blue gold (In₂Au)
functional: PBEsol+SOC
root mean square electron velocity on the Fermi surface: 1.12 ×10⁶ m/s
ħω_ln: 8.2 meV
ħω̄_2: 11 meV
product λ⟨ω²⟩ of electron-phonon coupling strength and mean-square phonon energy: 45 meV²
median phonon energy weighted by α²F(ω)/ω: 9.3 meV
high-energy cut-off of the phonon spectrum: 18 meV

Pt₅Nd [P6/mmm]
functional: r²SCAN
root mean square electron velocity on the Fermi surface: 0.55 ×10⁶ m/s
ħω_ln: 8.9 meV
ħω̄_2: 11 meV
product λ⟨ω²⟩ of electron-phonon coupling strength and mean-square phonon energy: 65 meV²
median phonon energy weighted by α²F(ω)/ω: 8.7 meV
high-energy cut-off of the phonon spectrum: 30 meV

AuGa2 [Fm-3m]
functional: PBEsol+SOC
root mean square electron velocity on the Fermi surface: 1.11 ×10⁶ m/s
ħω_ln: 9.4 meV
ħω̄_2: 13 meV
product λ⟨ω²⟩ of electron-phonon coupling strength and mean-square phonon energy: 90 meV²
median phonon energy weighted by α²F(ω)/ω: 10 meV
high-energy cut-off of the phonon spectrum: 23 meV

FeB-type thorium monosilicide
functional: PBEsol+SOC
root mean square electron velocity on the Fermi surface: 0.28 ×10⁶ m/s
ħω_ln: 15 meV
ħω̄_2: 21 meV
product λ⟨ω²⟩ of electron-phonon coupling strength and mean-square phonon energy: 200 meV²
median phonon energy weighted by α²F(ω)/ω: 12 meV
high-energy cut-off of the phonon spectrum: 35 meV

GaCu₂Sr [R-3m]
functional: r²SCAN
root mean square electron velocity on the Fermi surface: 0.75 ×10⁶ m/s
ħω_ln: 10 meV
ħω̄_2: 13 meV
product λ⟨ω²⟩ of electron-phonon coupling strength and mean-square phonon energy: 71 meV²
median phonon energy weighted by α²F(ω)/ω: 8.9 meV
high-energy cut-off of the phonon spectrum: 31 meV

Pd₄Mo [I4/m]
functional: r²SCAN
root mean square electron velocity on the Fermi surface: 0.31 ×10⁶ m/s
ħω_ln: 17 meV
ħω̄_2: 18 meV
product λ⟨ω²⟩ of electron-phonon coupling strength and mean-square phonon energy: 130 meV²
median phonon energy weighted by α²F(ω)/ω: 18 meV
high-energy cut-off of the phonon spectrum: 28 meV

CuAl2-type NiTa₂
functional: r²SCAN
root mean square electron velocity on the Fermi surface: 0.34 ×10⁶ m/s
spin-summed density of states at the Fermi energy: 0.83 per eV per atom
EPC constant λ: 0.55
transport electron-phonon coupling constant: 0.55
energy below which phonons contribute 50% of the transport coupling constant λ_tr: 14 meV
median phonon energy weighted by contribution to the resistivity at 77 K: 13 meV

SrAu2Al2 [P4/nmm]
functional: r²SCAN
root mean square electron velocity on the Fermi surface: 0.69 ×10⁶ m/s
ħω_ln: 9.4 meV
ħω̄_2: 16 meV
product λ⟨ω²⟩ of electron-phonon coupling strength and mean-square phonon energy: 140 meV²
median phonon energy weighted by α²F(ω)/ω: 8.0 meV
high-energy cut-off of the phonon spectrum: 34 meV

Ni2AuGe4 [R-3m]
functional: PBEsol+SOC
root mean square electron velocity on the Fermi surface: 0.75 ×10⁶ m/s
ħω_ln: 12 meV
ħω̄_2: 16 meV
product λ⟨ω²⟩ of electron-phonon coupling strength and mean-square phonon energy: 100 meV²
median phonon energy weighted by α²F(ω)/ω: 13 meV
high-energy cut-off of the phonon spectrum: 33 meV

L12 hafnium trialuminide
functional: r²SCAN
root mean square electron velocity on the Fermi surface: 0.94 ×10⁶ m/s
ħω_ln: 21 meV
ħω̄_2: 26 meV
product λ⟨ω²⟩ of electron-phonon coupling strength and mean-square phonon energy: 270 meV²
median phonon energy weighted by α²F(ω)/ω: 25 meV
high-energy cut-off of the phonon spectrum: 43 meV

ZnHf₂ [I4/mmm]
functional: PBEsol+SOC
root mean square electron velocity on the Fermi surface: 0.43 ×10⁶ m/s
ħω_ln: 12 meV
ħω̄_2: 14 meV
product λ⟨ω²⟩ of electron-phonon coupling strength and mean-square phonon energy: 88 meV²
median phonon energy weighted by α²F(ω)/ω: 12 meV
high-energy cut-off of the phonon spectrum: 22 meV

Sr2AgIn3 [Cm]
functional: r²SCAN
root mean square electron velocity on the Fermi surface: 0.50 ×10⁶ m/s
ħω_ln: 8.4 meV
ħω̄_2: 10 meV
product λ⟨ω²⟩ of electron-phonon coupling strength and mean-square phonon energy: 43 meV²
median phonon energy weighted by α²F(ω)/ω: 8.2 meV
high-energy cut-off of the phonon spectrum: 19 meV

CoTa₄P [P4/mcc]
functional: r²SCAN
root mean square electron velocity on the Fermi surface: 0.24 ×10⁶ m/s
ħω_ln: 16 meV
ħω̄_2: 20 meV
product λ⟨ω²⟩ of electron-phonon coupling strength and mean-square phonon energy: 150 meV²
median phonon energy weighted by α²F(ω)/ω: 15 meV
high-energy cut-off of the phonon spectrum: 45 meV

Ga₇Pd₃ [Im-3m]
functional: r²SCAN
root mean square electron velocity on the Fermi surface: 0.94 ×10⁶ m/s
ħω_ln: 11 meV
ħω̄_2: 14 meV
product λ⟨ω²⟩ of electron-phonon coupling strength and mean-square phonon energy: 71 meV²
median phonon energy weighted by α²F(ω)/ω: 10 meV
high-energy cut-off of the phonon spectrum: 32 meV

Ir₂Nb₅Ti [P-4m2]
functional: PBEsol+SOC
root mean square electron velocity on the Fermi surface: 0.42 ×10⁶ m/s
ħω_ln: 20 meV
ħω̄_2: 22 meV
product λ⟨ω²⟩ of electron-phonon coupling strength and mean-square phonon energy: 170 meV²
median phonon energy weighted by α²F(ω)/ω: 20 meV
high-energy cut-off of the phonon spectrum: 41 meV

RhLaGe₃ [I4mm]
functional: r²SCAN
root mean square electron velocity on the Fermi surface: 0.62 ×10⁶ m/s
ħω_ln: 15 meV
ħω̄_2: 17 meV
product λ⟨ω²⟩ of electron-phonon coupling strength and mean-square phonon energy: 110 meV²
median phonon energy weighted by α²F(ω)/ω: 14 meV
high-energy cut-off of the phonon spectrum: 33 meV